Computed values

Within Boltzmann equation in the hybrid HSE06, HgGaAlSiAs4 (P-42_1m) is found to have a coherence fraction κC/κL at 300 K (HSE06, BTE) of 1.46 %, a HSE06 mean relative line width of the phonon modes at 300 K from the Peierls-Boltzmann equation of 0.81 %, a HSE06-BTE ⟨κl⟩ at 300 K of 7.56 W/m·K and a directionally averaged HSE06 κL at 300 K with 50 nm grains of 2.7 W/m·K.

NaCuO2 (C2/m) (temperature: 300, mass of: Na, mass: 39.1) was studied in Boltzmann equation in r²SCAN+U, with Na's mass set to 39.1, where its fraction of κL due to wave-like tunneling at 300 K from the r2SCAN+U Boltzmann transport equation with one element's atomic mass altered equals 1.27 %, its τ_4ph⁻¹/τ_tot⁻¹ of heat-carrying modes (300 K, BTE, r²SCAN+U, modified mass for one element) equals 14.0 %, its phonon mean free path at 50% cumulative lattice thermal conductivity at 300 K (BTE, r2SCAN+U, one element's mass changed) equals 16.4 nm, its κ_lat(300 K) along the a axis from the BTE with r2SCAN+U force constants and mass substitution on one element equals 5.46 W/m·K, its b-axis lattice thermal conductivity κl at T = 300 K from Boltzmann transport theory in r2SCAN+U, with one element assigned a different mass equals 31.51 W/m·K and its lattice thermal conductivity along the c axis at 300 K (BTE, r2SCAN+U, one element's mass altered) equals 6.38 W/m·K.

Li3CrF6 (P2_1/c) was studied in r²SCAN+U, where its cell volume per atom equals 9.6 Å^3/atom.

NiSn(BO3)2 (R-3) was studied in r²SCAN+U (remark: without scattering by spins), where its lattice thermal conductivity along the a axis at 300 K from the Boltzmann transport equation with r2SCAN+U equals 18.33 W/m·K, its lattice contribution to the thermal conductivity along b at 300 K (Peierls–Boltzmann equation, r2SCAN with a Hubbard U correction) equals 18.33 W/m·K, its lattice thermal conductivity along the c axis at 300 K (BTE, r2SCAN+U) equals 14.60 W/m·K, its phonon thermal conductivity κph in the direction where it is highest, from the Boltzmann equation with r2SCAN+U at 300 K equals 18.33 W/m·K and its average κL at 300 K without isotope scattering (r2SCAN+U, phonon BTE) equals 17.81 W/m·K.